DFT results

Q: What does r2SCAN+rVV10 with HSE06 band edges give for half-Heusler ThNiSn (110) deposited on orthorhombic YBO3 (100)?
A: The valence band discontinuity ΔEv (positive if higher in ThNiSn) is 4.43 eV and the conduction band discontinuity ΔEc (positive if higher in ThNiSn) is -2.46 eV.

Task: estimate the r2SCAN+rVV10 with HSE06 band edges result for cubic ZnSe (100) deposited on t-HfO2 (001).
Answer: valence band discontinuity ΔEv (positive if higher in ZnSe) 3.69 eV and conduction band discontinuity ΔEc (positive if higher in ZnSe) -0.28 eV

Task: estimate the r2SCAN+rVV10 with dielectric-dependent hybrid r2SCAN band edges result for tetragonal ZnGeAs2 (110) deposited on tetragonal InGaP2 (100) [zincblende (110)] (remark: not checked against measurements).
Answer: valence band discontinuity ΔEv (positive if higher in ZnGeAs2) 0.49 eV and conduction band discontinuity ΔEc (positive if higher in ZnGeAs2) -0.43 eV

Task: estimate the r2SCAN+rVV10 with HSE06 band edges result for cubic ZrO2 (110) deposited on foordite SnNb2O6 (100).
Answer: valence band discontinuity ΔEv (positive if higher in ZrO2) -1.14 eV and conduction band discontinuity ΔEc (positive if higher in ZrO2) 1.38 eV